Computed values

Q: What does r2SCAN+U give for Cu2 F10 Mn3 (P1̄)?
A: The density is 4.36 g/cm³ and the energy above competing phases is 43 meV/atom.

Q: What does PBE give for Au1 O1 Rb1 (I4/mmm)?
A: The formation energy is -0.84 eV per atom.

Q: What does r2SCAN give for Fe1 Mn1 Sn1 (P4/nmm)?
A: The volume is 17.3 Å³ per atom.

Task: estimate the HSE06 result for Na2MnH2O (Cmc21).
Answer: theoretical least direct gap 3.50 eV

Task: estimate the r2SCAN+U result for Mn19 O20 Pb1 (I4̄).
Answer: net magnetic moment 0.12 μB per atom

Q: What does HSE06 give for Ba1 Bi1 Br1 O2 (C2/m)?
A: The theoretical least direct gap is 4.53 eV.

Q: What does r2SCAN+rVV10 give for germania (Pnma)?
A: The bulk modulus is 161 GPa.
When GeO2 (amorphous) is measured, the bulk modulus is 23 GPa.

Q: What does r2SCAN give for Ge1 Si1 Ti1 (Fdd2)?
A: The shear modulus is 106 GPa and the Young's modulus is 253 GPa.

Task: estimate the PBE result for MnAg4 (P-3m1).
Answer: largest atomic moment 3.81 μB, magnetisation 0.00 T, size of the spin polarisation at Fermi level 0.0 % and lead of parallel spins over the best other order -120 meV per magnetic atom

Task: estimate the r2SCAN result for NbCrB4 (Cmmm).
Answer: density 6.07 g/cm³, energy above competing phases 114 meV/atom, cohesive energy 6.24 eV/atom and states at Fermi level 0.32 per eV per atom

Q: What does r2SCAN give for RaSrLuTaO6 (I-4)?
A: The formation energy is -3.42 eV per atom.

Task: estimate the r2SCAN+rVV10 result for Be1 Li1 N1 (P6̄m2).
Answer: density 1.45 g/cm³, energy above competing phases 316 meV/atom and cohesive energy 4.14 eV/atom